Calculated properties

amorphous InGaZnO4 of low density (5.53 g/cm³), O atom (bonded to 1 In and 2 Ga; 3.18 Å from the defect) at interstitial H (charge +1; as a hydroxyl; nearest metals Zn at 2.3 Å, Ga at 2.5 Å, In at 2.6 Å, Zn at 2.8 Å and In at 2.9 Å) | r²SCAN (remark: such values missed their lab check; a learned potential made the glass) | quadrupole coupling C_Q of ¹⁷O: 5.69 MHz | field-gradient asymmetry η: 0.44